DFT results

According to r²SCAN+rVV10, a shorted parallel-plate capacitor made of (0001)-oriented WZ Al0.86B0.14N and (111)-oriented, titanium-terminated TiN electrodes (8 cation planes thick, ordered alloy with zigzag chains of the rarer cation, rock-salt TiN strained to fit the film, single domain) (remark: not checked against measurements; an interface reacted) has an out-of-plane electric field E_film (negative if opposed to the polarization P) of 2.9 MV/cm.

At the r²SCAN+rVV10 level, a wurtzite Zn0.67Mg0.33O(0001) capacitor with short-circuited Cu(111) electrodes (8 cation planes thick, ordered alloy with zigzag chains of the rarer cation, fcc Cu strained to fit the film, abrupt single-domain model) (remark: not checked against measurements; a band edge is near the Fermi level in r2SCAN+rVV10, so carriers may spill into the film) shows an out-of-plane electric field E_film (negative if opposed to the polarization P) of 1.7 MV/cm.

At the r²SCAN+rVV10 level, a shorted capacitor of monoclinic (P21/c) ZrO2 (001) between Ni(001) electrodes (8 cation planes thick, clamped to the polar phase's lattice, twofold axis a along the polar phase's long axis, fcc Ni strained to fit the film, abrupt single-domain model) (remark: not checked against measurements) shows an absolute value of the out-of-plane field Ez in the film of 0.1 MV/cm.

According to TASK on r²SCAN+rVV10 geometries, a shorted parallel-plate capacitor made of (0001)-oriented WZ Al0.67Sc0.33N and (111)-oriented, titanium-terminated TiN electrodes (8 cation planes thick, ordered alloy with zigzag chains of the rarer cation, rock-salt TiN strained to fit the film, abrupt single-domain model, with Ru in place of the metal of the electrode's first plane at its top interface, polarized toward the top interface) (remark: not checked against measurements; the electrode is strained by up to 5.6%) has an out-of-plane electric field E_film (negative if opposed to the polarization P) of 7.2 MV/cm.

According to LDA on r²SCAN+rVV10 geometries, a shorted parallel-plate capacitor made of (0001)-oriented WZ Al0.86B0.14N and (111)-oriented, nitrogen-terminated VN electrodes (8 cation planes thick, ordered alloy with zigzag chains of the rarer cation, rock-salt VN strained to fit the film, single domain) (remark: not checked against measurements; an electrode reconstructed; an interface reacted; sensitive to spin) has an out-of-plane electric field E_film (negative if opposed to the polarization P) of -1.1 MV/cm.

According to LDA on r²SCAN+rVV10 geometries, a shorted capacitor of polar (Pca21) Hf0.5Zr0.5O2 (001) between W(110) electrodes (8 cation planes thick, ordered alloy, bcc W strained to fit the film, abrupt single-domain model, polarization counted from cubic fluorite) (remark: not checked against measurements) has an out-of-plane electric field E_film (negative if opposed to the polarization P) of 2.5 MV/cm.

According to LDA on r²SCAN+rVV10 geometries, a shorted Al0.86B0.14N thin-film capacitor (wurtzite structure, (0001) orientation) with WN(0001) electrodes terminated by nitrogen (8 cation planes thick, ordered alloy with zigzag chains of the rarer cation, NiAs-type WN strained to fit the film, abrupt single-domain model) (remark: not checked against measurements; the electrode is strained by up to 5.5%; an electrode reconstructed) has an out-of-plane electric field E_film (negative if opposed to the polarization P) of 2.6 MV/cm.

According to RPBE on r²SCAN+rVV10 geometries, a shorted capacitor of wurtzite Al0.86Sc0.14N (0001) between Ti(0001) electrodes (8 cation planes thick, ordered alloy with zigzag chains of the rarer cation, hcp Ti strained to fit the film, single domain) (remark: not checked against measurements; an interface reacted) has an out-of-plane electric field E_film (negative if opposed to the polarization P) of 5.9 MV/cm.